Q: What does r²SCAN+rVV10 give for SiMe4 adsorbed on hydroxylated anatase TiO2(001), with 4.7 terminal OH per nm² (molecular adsorption, coverage 0.78 nm⁻²) (remark: the real surface's reconstruction is left out)?
A: The closest nonbonded contact between adsorbate H and surface Ti is 3.02 angstrom and the largest Δd(Si-C) on adsorption is 0.010 angstrom.